{"formula": "Y2Cu2Au", "sg": "P4/mbm", "case": "197Au Mössbauer spectrum", "xc": "r²SCAN", "quadrupole splitting (Au) [mm/s]": 2.60, "field gradient Vzz (Au) [×10²¹ V/m²]": 24.5, "field gradient's asymmetry (Au)": 0.00}
{"formula": "Au2CoLa8", "sg": "C2/m", "case": "Au-197 Moessbauer spectrometry", "xc": "r²SCAN", "quadrupole splitting (Au) [mm/s]": 2.28, "field gradient Vzz (Au) [×10²¹ V/m²]": 20.6, "field gradient's asymmetry (Au)": 0.53}
{"formula": "Al3PtIrNiZr3", "sg": "P-6", "case": "Ir-193 Moessbauer spectrometry", "xc": "r²SCAN", "quadrupole splitting (Ir) [mm/s]": 7.58, "field gradient Vzz (Ir) [×10²¹ V/m²]": 49.1, "field gradient's asymmetry (Ir)": 0.00}
{"formula": "Zn5IrNi6", "sg": "Immm", "case": "Ir-193 Moessbauer spectrometry", "xc": "r²SCAN", "quadrupole splitting (Ir) [mm/s]": -0.84, "field gradient Vzz (Ir) [×10²¹ V/m²]": -5.00, "field gradient's asymmetry (Ir)": 0.72}
{"formula": "AuNiLa2C", "sg": "P4/mmm", "case": "Au-197 Moessbauer spectrometry", "xc": "r²SCAN", "quadrupole splitting (Au) [mm/s]": -0.49, "field gradient Vzz (Au) [×10²¹ V/m²]": -4.64, "field gradient's asymmetry (Au)": 0.00}
{"formula": "IrFeNb14", "sg": "P4/mmm", "case": "Ir-193 Moessbauer spectrometry", "xc": "r²SCAN", "quadrupole splitting (Ir) [mm/s]": 0.38, "field gradient Vzz (Ir) [×10²¹ V/m²]": 2.47, "field gradient's asymmetry (Ir)": 0.00}
{"formula": "Sr2Pd3Au4", "sg": "Fmmm", "case": "197Au Mössbauer spectrum", "xc": "r²SCAN", "quadrupole splitting (Au) [mm/s]": -2.11, "field gradient Vzz (Au) [×10²¹ V/m²]": -19.9, "field gradient's asymmetry (Au)": 0.03}
{"formula": "AuSc4GeC", "sg": "Cmcm", "case": "Au-197 Moessbauer spectrometry", "xc": "r²SCAN", "quadrupole splitting (Au) [mm/s]": 5.12, "field gradient Vzz (Au) [×10²¹ V/m²]": 48.1, "field gradient's asymmetry (Au)": 0.14}
{"formula": "Ir2RhZr3", "sg": "Immm", "case": "Ir-193 Moessbauer spectrometry", "xc": "r²SCAN", "quadrupole splitting (Ir) [mm/s]": 3.41, "field gradient Vzz (Ir) [×10²¹ V/m²]": 22.1, "field gradient's asymmetry (Ir)": 0.04}
{"formula": "Na2AuInI6", "sg": "R3", "case": "197Au Mössbauer spectrum", "xc": "r²SCAN+rVV10", "quadrupole splitting (Au) [mm/s]": 4.10, "field gradient Vzz (Au) [×10²¹ V/m²]": 38.7, "field gradient's asymmetry (Au)": 0.00}
{"formula": "PtIr2Ca2", "sg": "Immm", "case": "Ir-193 Moessbauer spectrometry", "xc": "r²SCAN", "quadrupole splitting (Ir) [mm/s]": -2.99, "field gradient Vzz (Ir) [×10²¹ V/m²]": -19.3, "field gradient's asymmetry (Ir)": 0.12}
{"formula": "Au2Ag4Ba3", "sg": "C2/m", "case": "Au-197 Moessbauer spectrometry", "xc": "r²SCAN", "quadrupole splitting (Au) [mm/s]": 2.49, "field gradient Vzz (Au) [×10²¹ V/m²]": 23.5, "field gradient's asymmetry (Au)": 0.03}
{"formula": "IrY3", "sg": "Pnma", "case": "Ir-193 Moessbauer spectrometry", "xc": "r²SCAN", "quadrupole splitting (Ir) [mm/s]": 3.56, "field gradient Vzz (Ir) [×10²¹ V/m²]": 22.4, "field gradient's asymmetry (Ir)": 0.42}
{"formula": "GaIn3Au2", "sg": "P-4m2", "case": "Au-197 Moessbauer spectrometry", "xc": "r²SCAN", "quadrupole splitting (Au) [mm/s]": -0.06}
{"formula": "CeAuN", "sg": "P4/nmm", "case": "197Au Mössbauer spectrum", "xc": "r²SCAN", "quadrupole splitting (Au) [mm/s]": 1.40, "field gradient Vzz (Au) [×10²¹ V/m²]": 13.2, "field gradient's asymmetry (Au)": 0.00}
{"formula": "In3IrY4", "sg": "P4/mmm", "case": "Ir-193 Moessbauer spectrometry", "xc": "r²SCAN", "quadrupole splitting (Ir) [mm/s]": 1.16, "field gradient Vzz (Ir) [×10²¹ V/m²]": 7.50, "field gradient's asymmetry (Ir)": 0.00}